When CrMnNa3S5 (C2/m) is calculated with DFT (PBE), the ΔEf is -0.88 eV atom⁻¹.
When beta-tin Si (I4_1/amd) is calculated with DFT (PBE), the formation energy with respect to competing phases is 288 meV/atom.
When Be4FeMn (F-43m) (double counting: fixed, kelvin: 600) is calculated with PBEsol+DMFT at 600 K with a fixed double counting, the smaller of the magnetic-ion shares of the valence and conduction band edge states in DMFT, taken as 0 when no gap exists or a wide band sets it is 0.0 %.
When Cl2F4FeV (P4_2nm) is calculated with r²SCAN+U, the current spin polarization along the optimal direction is 0.0 %, the maximal altermagnetic spin-splitting energy is 0.00 eV, the average altermagnetic (AM) splitting of opposite-spin bands is 0.000 eV and the energy of the lowest non-altermagnetic order relative to the lowest altermagnetic order is -9.3 meV per magnetic atom.
When CrO2Sr (Amm2) is calculated with DFT (r2SCAN), the ΔEf is -2.50 eV atom⁻¹.
We ran DFT (PBE) on UScBi2 (R-3m) and found that its ΔEf is -0.28 eV atom⁻¹.
We ran r²SCAN+U on Co3Mn4O8 (R-3m) and found that its total magnetic moment per atom is 0.33 μB/atom.
When AlPtSc (P6_3/mmc) is calculated with DFT (r2SCAN), the total magnetic moment per atom is 0.00 μB/atom.
We ran r²SCAN+U on CrF4Ra (I4/mcm) (remark: the magnetic order is undecided) and found that its total magnetic moment per atom is 0.00 μB/atom.
We ran DFT (r2SCAN) on InTe2Y (R-3m) and found that its volume is 34.1 Å³ per atom.
We ran r²SCAN+rVV10 on F5Lu3SSe (P6_3mc) and found that its formation energy with respect to competing phases is 50 meV/atom and its atomisation energy per atom is 6.05 eV atom⁻¹.
When K3LuCl6 (R-3) is calculated with DFT (PBE), the density is 2.41 g/cc, the formation energy with respect to competing phases is 11 meV/atom and the atomisation energy per atom is 3.69 eV atom⁻¹.